| formula | system | functional | remark | thermochemical threshold energy at 0 K [eV] |
|---|---|---|---|---|
| gas-phase dissociative electron attachment e⁻ + FeCp(SiH3)(CO)2 → FeCp(CO)2 + SiH3⁻ | - | PBE0-D3(BJ)//ωB97X-D3(BJ) | not checked against measurements; the double hybrid and the other functionals disagree | 1.09 |
| the gas-phase dissociative ionization e⁻ + GeH2(NH3) → GeH2⁺ (as loosely held pieces) + NH3 + 2 e⁻ | - | CCSD(T)//ωB97X-D3(BJ) | not checked against measurements | 9.76 |
| the gas-phase dissociative ionization e⁻ + MoO2Cl2(py) → MoO2Cl2⁺ + pyridine + 2 e⁻ | py: pyridine | B2GP-PLYP-D3(BJ)//ωB97X-D3(BJ) | not checked against measurements | 12.84 |
| gas-phase dissociative electron attachment e⁻ + WO2(OEt)2 → WO(OEt)2⁻ + O | - | B2GP-PLYP-D3(BJ)//ωB97X-D3(BJ) | not checked against measurements | 6.70 |
| gas-phase dissociative electron attachment e⁻ + Pd(allyl)H → Pd(allyl)⁻ (rearranged) + H | - | r²SCAN-D4//ωB97X-D3(BJ) | not checked against measurements | 1.88 |
| gas-phase dissociative ionization e⁻ + Ru(cod)(CO)2 → Ru(CO)2⁺ + cod + 2 e⁻ | cod: 1,5-cyclooctadiene | B2GP-PLYP-D3(BJ)//ωB97X-D3(BJ) | not checked against measurements | 10.81 |
| gas-phase EI fragmentation pathway CrOBr$_{2}$ + e⁻ → CrOBr + Br⁺ + 2e⁻ | - | r²SCAN-D4//ωB97X-D3(BJ) | not checked against measurements | 15.08 |
| formation of rearranged Si(CF$_{3}$)$_{2}$⁺ from Si(CF$_{3}$)$_{3}$ by electron impact in the gas phase (other products: CF$_{3}$ + 2e⁻) | - | ωB97M-V//ωB97X-D3(BJ) | not checked against measurements | 10.12 |
| formation of rearranged P(SiH$_{3}$)⁺ from P(SiH$_{3}$)$_{2}$ by electron impact in the gas phase (other products: SiH$_{3}$ + 2e⁻) | - | PBE0-D3(BJ)//ωB97X-D3(BJ) | not checked against measurements | 10.93 |
| gas-phase EI fragmentation pathway CF$_{2}$BrI + e⁻ → CFBrI + F⁺ + 2e⁻ | - | B2GP-PLYP-D3(BJ)//ωB97X-D3(BJ) | this method's mean absolute error is over its lab check's limit | 22.04 |
| electron-induced heterolytic dissociation RuF3(NH2) → RuF3⁻ + NH2⁺ in the gas phase | - | r²SCAN-D4//ωB97X-D3(BJ) | not checked against measurements; a ground state's spin is unsure | 11.16 |
| the gas-phase dissociative electron attachment e⁻ + EtCOOH → CH3CHC(O)OH⁻ + H | parent molecule: propionic acid | B2GP-PLYP-D3(BJ)//ωB97X-D3(BJ) | not checked against measurements | 2.41 |
| process CoF(g) + e⁻ → Co(g) + F⁺(g) + 2e⁻ | - | ωB97M-V//ωB97X-D3(BJ) | not checked against measurements; a ground state's spin is unsure; spin-contaminated | 22.30 |
| the gas-phase dissociative ionization e⁻ + SeMe(NCO) → Se(NCO) + CH3⁺ + 2 e⁻ | - | CCSD(T)//ωB97X-D3(BJ) | not checked against measurements | 12.41 |
| gas-phase dissociative electron attachment e⁻ + GaMe2Cl → GaMe2 + Cl⁻ | - | B2GP-PLYP-D3(BJ)//ωB97X-D3(BJ) | not checked against measurements | 1.19 |
| gas-phase dissociative ionization e⁻ + Hf(EtCp)(NMe2)3 → Hf(EtCp)(NMe2)2⁺ (rearranged) + NMe2 + 2 e⁻ | - | B2GP-PLYP-D3(BJ)//ωB97X-D3(BJ) | not checked against measurements | 8.77 |